Simulation summary

| Formula | Functional | Remark | Thermodynamic threshold (T = 0 K) [eV] |
|---|---|---|---|
| the gas-phase ion-pair formation e⁻ + Si(NH2)(OMe)2 → Si(NH2)(OMe)⁺ + OCH3⁻ + e⁻ | B2GP-PLYP-D3(BJ)//ωB97X-D3(BJ) | not checked against measurements | 9.55 |
| gas-phase ion-pair formation e⁻ + SiF2(OEt) → SiF2⁻ + OEt⁺ (rearranged) + e⁻ | B2GP-PLYP-D3(BJ)//ωB97X-D3(BJ) | not checked against measurements | 8.94 |